DFT results

- Ag1 In3 (space group No. 221): MS0 (remark: doubtful) density of states N(E) averaged over approximately E$_F$ ± 0.4 eV 0.387 states/eV per atom
- N1 Nb1 Ta1(010) surface (space group No. 11), 9.3 Å thick film: LDA work function Φ 3.94 eV
- triclinic copper(II) tungstate(110) surface (space group No. 2), 10.3 Å thick film: HSE06 (remark: not the ground state) IP 7.98 eV
- Ti3CrAl2C2 (space group P3m1), neutral Ti vacancy (site 1 of 3), 32-atom cell, from the pure elements: mBEEF (remark: doubtful: it includes the strain energy of another functional's geometry) defect formation energy 3.96 eV